Calculated properties

## CoCr(PO4)2 in P21/m
r²SCAN+U results
Pugh ratio (K/G): 1.21
longitudinal elastic wave velocity (v_l): 6.52 km s⁻¹
shear wave velocity: 4.09 km s⁻¹
Debye sound velocity v_D: 4.50 km s⁻¹
Debye characteristic temperature: 604 K
minimum lattice contribution to the thermal conductivity: 1.7 W/(m K)

## ZrCuAl in #74
r²SCAN results
lightness in the CIE L*a*b* color space: 78
CIE a*: 1
yellowness (b*): 9
C*_ab: 10

## YCu2GaAl in #129
r²SCAN results
remark: metallic, and in good metals electrons carry most of the heat
Pugh ratio (K/G): 2.38
longitudinal elastic wave velocity (v_l): 5.16 km s⁻¹
shear wave velocity: 2.68 km s⁻¹
Debye sound velocity v_D: 3.00 km s⁻¹
Debye characteristic temperature: 347 K
minimum lattice contribution to the thermal conductivity: 0.89 W/(m K)

## Li2MgBr4 in #65
r²SCAN results
ΔE(VB1–VB2): 0.00 eV

## Ta5S8 in #12
r²SCAN+rVV10 results
shortest Ta–S distance: 2.43 Å

## Ag2Au8Bi in C2/m
r²SCAN results
interband part of Im ε(ω) at a photon energy of 3 eV: 9.9
interband part of Im ε(ω) at a photon energy of 5 eV: 4.9

## Mn4Ni8Ga3Ge in R-3m
r²SCAN results
shortest Mn–Ni distance: 2.49 Å
shortest Ni–Ga distance: 2.49 Å
shortest Ni–Ge distance: 2.49 Å

## NiRe2O8 in #12
r²SCAN+U+rVV10 shifted to the HSE06 gap results
refractive index (589 nm, 42° from c): 2.09
real part of the refractive index for E ∥ b at 589 nm: 2.11
index of refraction at 589 nm along a principal axis tilted 43° from a: 2.11